Simulation summary

* La2MnTiO6 (P2_1/c): DFT (r2SCAN) integrated intensity of the strongest infrared band 1328 km/mol per formula unit, volume-normalized sum of all IR mode intensities 98.47 km/mol per Å³, strongest IR peak intensity normalized to the sum of all IR intensities 11 %, highest Γ-point phonon frequency without LO–TO splitting 656 cm-1
* orthorhombic perovskite YCoO3: DFT (r2SCAN) integrated intensity of the strongest infrared band 555 km/mol per formula unit, volume-normalized sum of all IR mode intensities 70.36 km/mol per Å³, strongest IR peak intensity normalized to the sum of all IR intensities 15 %, highest Γ-point phonon frequency without LO–TO splitting 652 cm-1
* Ba2CoGe2O7 (P-42_1m): r2SCAN+U integrated intensity of the strongest infrared band 1559 km/mol per formula unit, volume-normalized sum of all IR mode intensities 32.43 km/mol per Å³, strongest IR peak intensity normalized to the sum of all IR intensities 24 %, highest Γ-point phonon frequency without LO–TO splitting 838 cm-1